Computed values

Ti5Se4 (space group I4/m), In substituting for Ti (12-fold site), 1 in 15; r²SCAN+SOC; electronic density of states near the Fermi level (within about 0.4 eV): 0.670 states/eV per atom
Y2Pd3CuGa4 (space group P-4m2), neutral Pd vacancy (5-fold site), 30-atom cell, from the pure elements; DFT (PBEsol); energy of formation: 1.66 eV
Mo2WPt6Cu2Ni (space group Amm2); r²SCAN+rVV10; volume: 14.1 Å^3/atom
CaCu2Al(11-20) surface (space group R3m), d_slab = 8.3 Å; DFT (PBEsol); computed E_gap: 0.00 eV